DFT results

According to r²SCAN+D4, Y₃Zr₂N₄ [P-3m1] has an energy of formation of -1.79 eV/atom. According to r²SCAN+rVV10, Sc₄Ge₃ [I-43d] has an energy of formation of -0.95 eV/atom. According to r²SCAN, SrGaN [P4/nmm] has an energy of formation of -0.72 eV/atom. At the r²SCAN+rVV10 level, Cu₄TiTe₄ [I-42m] shows an energy of formation of -0.33 eV/atom. At the HSE06 level, BaTa₆O₁₆ [Amm2] shows an energy of formation of -3.00 eV/atom. At the r²SCAN level, Ho₄Ni₄Ga₁₆H [P1] (without spin polarization) shows an energy of formation of -0.52 eV/atom. At the r²SCAN level, HfTa₅C₅ [Cm] shows an energy of formation of -0.80 eV/atom. According to r²SCAN+rVV10, Mg₂Zn₃SeS₄ [I-4m2] has an energy of formation of -1.18 eV/atom.